{"formula": "Ca2IrAgC", "sg": "P4/mmm", "case": "neutral Xe interstitial, 30-atom cell", "xc": "PBEsol", "electronic DOS in a window of about ±0.4 eV centered on the Fermi energy [states/eV per atom]": 0.346}